| Formula | Symmetry | System | Functional | Calculated band gap [eV] |
|---|---|---|---|---|
| AuLi2AsSe4 | P-42m | on the lattice of AuLi2AsS4 | r²SCAN | 0.19 |